When the (10-10) surface of Rh2NiZn3 [P-3m1] (7.2 Å film) is calculated with BEEF-vdW, the work function is 4.8 eV.
When the (110) surface of Mg2LaPd [Cmcm] (11.9 Å film) is calculated with r²SCAN+SOC, the work function is 3.6 eV.
We ran DFT-PBEsol on the (100) surface of NbRuNiAl [I-4m2] (8.0 Å film) and found that its work function is 4.4 eV.
We ran hybrid DFT (HSE06) on the (110) Al3CoIrRh surface [#99] (8.3 Å slab) (remark: doubtful) and found that its work function is 4.9 eV.
We ran DFT-PBEsol on the (110) Co2GaNb2Sb surface [#122] (8.2 Å slab) and found that its work function is 4.3 eV.
We ran HSEsol on the (11-20) CHf2Se MAX phase surface (6.8 Å slab) and found that its work function is 3.8 eV.
When a (110) slab of MgPd2Sc3 (about 12 Å thick, with zinc in place of the outermost magnesium) is calculated with hybrid DFT (HSE06), the work function is 3.4 eV.
We ran DFT (r2SCAN) on the (11-20) Ca2Ga2Mg2Sr surface [#166] (9.7 Å slab) and found that its work function is 3.3 eV.
When the (001) Co5FeMn6 surface [#71] (5.9 Å slab) is calculated with hybrid DFT (HSE06) (remark: doubtful), the work function is 3.8 eV.
When the (10-10) Al3NiY3Zn2 surface [#189] (18.0 Å slab) is calculated with DFT (r2SCAN), the work function is 3.0 eV.
When a (010) slab of Ga3PtRu2 (slab thickness ca. 13 Å, Miller indices {110} in the underlying cubic lattice, Ir substitution at the outermost Ru positions) is calculated with DFT (r2SCAN) (remark: doubtful), the work function is 4.9 eV.
When the (110) surface of BaPdCuGa2 [P4/nmm] (10.9 Å film) is calculated with DFT (LDA), the work function is 3.5 eV.
We ran DFT (LDA) on the (11-20) surface of Co2BiO6 [P-31m] (7.3 Å film) (remark: doubtful) and found that its work function is 6.5 eV.
We ran rev-vdW-DF2 on the (101) ThCr2Si2-type As2BaRu2 surface (7.8 Å slab) and found that its work function is 4.3 eV.
When the (10-10) As3Ca2Pd6 surface [#189] (18.9 Å slab) is calculated with DFT (r2SCAN), the work function is 3.7 eV.
When the (0001) CdSb2 surface [#164] (21.9 Å slab) is calculated with r²SCAN+D4, the work function is 5.1 eV.
We ran WC on the (110) surface of TiMnRuAl [F-43m] (8.4 Å film) and found that its work function is 4.4 eV.
When the (0001) surface of Cr3N2 [R-3c] (9.4 Å film) is calculated with vdW-DF-C09, the work function is 5.7 eV.
We ran EV93 on the (101) surface of SrCo2N2 [I4/mcm] (12.1 Å film) and found that its work function is 3.1 eV.
We ran vdW-DF2 on a (100) slab of AuCu2In4 (approximately 11 Å thick, indexed in the unit cell of the ordered structure) and found that its work function is 4.5 eV.
We ran DFT (r2SCAN) on the (110) surface of Y4Sc3 [I4/mmm] (12.1 Å film) and found that its work function is 2.8 eV.
When the (11-20) Ag2In2MgSr surface [#164] (9.4 Å slab) is calculated with N12, the work function is 3.4 eV.
When a (110) slab of Al2InNi3 (approximately 8 Å thick, indexed in the unit cell of the ordered structure) is calculated with DFT-PBEsol, the work function is 4.7 eV.
When the (110) L21 AlCo2Zr surface (8.5 Å slab) is calculated with hybrid DFT (HSE06) (remark: doubtful), the work function is 3.8 eV.